## aqueous conversion of [Co(C2H3O2)(OH)(H2O)4]⁺ (octahedral, singlet, ligand bound by 1 carboxyl O) to [Co(C2H3O2)(OH)(H2O)3]⁺ (octahedral, singlet, ligand bound by 2 carboxyl O), balanced by liquid water; ligand, in any protonation state: acetate
r2SCAN-D4/SMD//B3LYP-D4 with no outer waters results
remark: not checked against measurements
Gibbs energy change under standard-state conditions at 25 °C: 9.6 kJ/mol

## gaseous AlMe2(vinyl), name: dimethyl(vinyl)aluminium
binary-encounter-Bethe (BEB) theory on Hartree-Fock orbitals with an ωB97M-V threshold results
remark: not checked against measurements
total electron-impact ionization cross section at 10 eV: 0.0304 Å²
total electron-impact ionization cross section at 12 eV: 0.781 Å²

## bixbyite In2O3 (Ia-3), Cr on In's site, charge +2, spin 1/2, on the In site with 6 O at a mean 2.19 Å, about C2 symmetry
r2SCAN on HSE06 geometries results
total chromium spin population: 1.12 electrons
total indium spin population: 0.02 electrons
total oxygen spin population: -0.14 electrons

## α-PbO₂-type TiO₂ supercell of 16 formula units with 1 Ti replaced by Pb and another 2 by Ta, most favorable arrangement found, P1 symmetry, no external stress
HSE06 on r2SCAN+rVV10 geometries results
remark: not checked against measurements; the α-PbO2-type cell is partly reconstructed; the α-PbO2-type cell's phonons weren't tested
computed bandgap energy: 2.4 eV

## rhombohedral AlLaO₃ (R-3c), bromine diffusing interstitially, path: the lowest for long-range travel, charge +1
PBEsol results
remark: rough, as the host's stress is far from linear; a rival form or path lies close; an unconfirmed saddle; depends on the cell's size; not checked against measurements
ΔP_min, lowest principal value of the transition-state elastic dipole tensor less the orientational average of the ground-state one (P > 0 for expansion): -12.9 eV
ΔP_2 (ΔP_1 ≤ ΔP_2 ≤ ΔP_3), principal values of the saddle-point elastic dipole minus the orientation-averaged ground-state dipole, positive = expansive: -4.5 eV
maximum eigenvalue of the elastic dipole difference P_saddle − ⟨P_gs⟩, with ⟨ ⟩ the average over orientations (positive = expansive): 16.5 eV

## gallium zinc oxide (amorphous, 1 Ga per 5 Zn), O atom (bonded to 1 Ga and 3 Zn; 2.94 Å from the defect) at an O vacancy (charge +2; the missing O was bonded to 1 Ga and 3 Zn; nearest metals Zn at 2.2 Å, Zn at 2.4 Å, Zn at 2.8 Å, Ga at 2.9 Å and Ga at 3.1 Å)
HSE06 on r2SCAN geometries results
remark: such values missed their lab check; a learned potential made the glass; includes a lasting rearrangement of the glass
¹⁷O quadrupolar coupling constant C_Q: 2.15 MHz

## HCl adsorbed on Si-terminated NbSi2(10-12) precovered with 3.9 SiCl per nm², 1.53 nm² cell
optB88-vdW//rev-vdW-DF2 results
remark: the same calculation in rev-vdW-DF2 missed its lab check on clean surfaces
adsorption energy, with more negative values meaning stronger binding: -0.34 eV
adsorption energy relative to that on the clean surface (positive = destabilized): -0.07 eV

## amorphous phase of In-Ga-Zn-O with 4:1:1 cation stoichiometry, O atom (bonded to 3 In and 1 Ga; 2.84 Å from the defect) at an O vacancy holding one H (charge -1; as H on metal; the missing O was bonded to 3 In; nearest metals In at 1.4 Å, In at 2.2 Å, In at 2.6 Å, In at 3.6 Å and Ga at 3.8 Å)
HSE06 on r2SCAN geometries results
remark: such values missed their lab check; a learned potential made the glass; metals trap two of the electrons, and in HSE06 such forms are almost never as stable as charge +1; includes a lasting rearrangement of the glass
¹⁷O quadrupolar coupling constant C_Q: 2.39 MHz

## clean Al(111) surface, band of the Al-Si stretch of Si bonded to Al and three C (mixed with the motion of the slab's own bonds; 2 modes per cell) at the reacting site before the step SiMe3* → SiMe2* + Me* (earlier: SiMe3(NMe2) dissociates at its bond to NMe2), slab model with a cell area of 1.1 nm²
r2SCAN+rVV10 results
remark: such values missed their lab check in r2SCAN+rVV10
intensity-weighted ⟨ν̃_harm⟩: 376 1/cm
harmonic frequency with H replaced by D: 348 1/cm

## 4H-SiC:Pb (P63mc, 1.56% of C sites, [Pb] = 7.6×10²⁰ cm⁻³), neutral dopant in a periodic supercell, hexagonal site with 4 Si neighbors, undoped r2SCAN lattice parameters, 3m site symmetry, without SOC
r2SCAN results
remark: not checked against measurements; another form is close in energy, and other methods may prefer it
no. of free carriers per dopant (host conduction or valence band): 0.00

## amorphous phase of In-Ga-Zn-O with 1:4:1 cation stoichiometry, O vacancy holding one H (charge 0; as H on metal; the missing O was bonded to 3 Ga; nearest metals Ga at 1.8 Å, Ga at 2.1 Å, Ga at 2.3 Å, Zn at 2.8 Å and Ga at 3.1 Å)
HSE06 on r2SCAN geometries results
remark: not checked against measurements; a learned potential made the glass; this form is never the stable one in HSE06
root-mean-square width of the entire electron spin resonance spectrum arising from indium, gallium and hydrogen hyperfine interactions: 176.9 mT
standard deviation of the full EPR spectrum due to In, Ga and H hyperfine splittings excluding the largest-contributing nucleus: 15.9 mT
normalized participation ratio of the spin density (~170-atom cell): 0.017

## surface formed by adsorbing 2.2 HCl per nm² on hydroxylated MgO(111) with 13.1 bridging OH groups per nm², reaction HCl(g) → HCl(surface, split or whole), in-plane supercell area: 0.92 nm2
RPBE//r2SCAN+rVV10 results
remark: not checked against measurements
ΔE_r averaged over coverage from 0 to this value: -0.53 eV
average reaction energy from 1.1 per nm² to this coverage: -0.39 eV